Simulation summary

compound	space group	system	method	remark	total energy with respect to the C2/c-ordered phase [meV per atom]
Hf2CrN3	C2/m, No. 12	ordered C2/m structure	DFT (PBE)	doubtful: it includes the strain energy of another functional's geometry	16.99
lithium metahafnate	C2/m, No. 12	-	MACE-MPA-0 (machine-learned potential)	-	25.99
LiAuS2	P1, No. 1	-	DFT (PBEsol)	doubtful: it includes the strain energy of another functional's geometry	35.74
Ti3CN2	C2/m	Immm order	DFT (PBE)	doubtful: it includes the strain energy of another functional's geometry	1.452
Ta3WC4	C2/m, No. 12	C2/m-ordered, unlike-pair fraction 46%	SevenNet-l3i5 (machine-learned potential)	-	8.715
Pb3Se2Te	C2/m, No. 12	ordered C2/m structure	GFN1-xTB (tight binding)	-	-1.271